Simulation summary

theta-Al₂O₃ (C2/m), Mg-Mg pair (Mg_Al–Mg_Al), charge 0, spin 1, on the Al site with 6 O at a mean 1.93 Å and the Al site with 6 O at a mean 1.93 Å, about Ci symmetry, nucleus: Al with 4 O at 1.73 to 1.82 Å, 1.82 Å from the atom with the most spin, mean of 2 alike | PBEsol on HSE06 geometries (remark: the isotropic part lacks core polarization) | ²⁷Al isotropic hyperfine coupling constant: -7.47 MHz | b(²⁷Al) = (A_∥ − A_iso)/2: 0.38 MHz